DFT results

According to B2GP-PLYP-D3(BJ)//ωB97X-D3(BJ), the gas-phase dissociative ionization e⁻ + SnCl3(OSiMe3) → SnCl2(OSiMe3)⁺ (rearranged) + Cl + 2 e⁻ (remark: not checked against measurements) has a thermochemical threshold at 0 K of 10.27 eV.
At the CCSD(T)//ωB97X-D3(BJ) level, dissociative electron ionisation of an isolated SbFCl₂ molecule into SbFCl⁺, atomic chlorine and 2 outgoing electrons (remark: not checked against measurements) shows a thermochemical threshold at 0 K of 11.89 eV.
At the CCSD(T)//ωB97X-D3(BJ) level, the gas-phase dissociative ionization e⁻ + SnH(OMe) → SnH⁺ + OCH3 + 2 e⁻ (remark: not checked against measurements) shows a thermochemical threshold at 0 K of 10.64 eV.
According to ωB97M-V//ωB97X-D3(BJ), the gas-phase dissociative electron attachment e⁻ + C2F5Br → CF3CFBr + F⁻ (parent molecule: bromopentafluoroethane) (remark: not checked against measurements) has a thermochemical threshold at 0 K of 1.63 eV.
At the CCSD(T)//ωB97X-D3(BJ) level, the gas-phase dissociative ionization e⁻ + SiMe2(OMe)2 → SiMe2(OMe)⁺ + OCH3 + 2 e⁻ (remark: not checked against measurements) shows a thermochemical threshold at 0 K of 11.27 eV.
At the r2SCAN-D4//ωB97X-D3(BJ) level, the gas-phase dissociative ionization e⁻ + SiF3(NEtMe) → SiF2(NEtMe) + F⁺ + 2 e⁻ (remark: not checked against measurements) shows a thermochemical threshold at 0 K of 24.32 eV.
According to PBE0-D3(BJ)//ωB97X-D3(BJ), the gas-phase dissociative ionization e⁻ + ScHEt2 → ScHEt + C2H5⁺ + 2 e⁻ (remark: not checked against measurements) has a thermochemical threshold at 0 K of 10.92 eV.
At the r2SCAN-D4//ωB97X-D3(BJ) level, the gas-phase dissociative electron attachment e⁻ + InMe(SiMe3) → In(SiMe3) + CH3⁻ (remark: not checked against measurements) shows a thermochemical threshold at 0 K of 1.56 eV.